First-principles data

We ran r²SCAN, for the best-conducting or the mean polarisation on Be₁₂SiB₆ (space group P3m1) and found that its lowest plasmon energy (best-conducting or mean polarization) is 1.84 eV.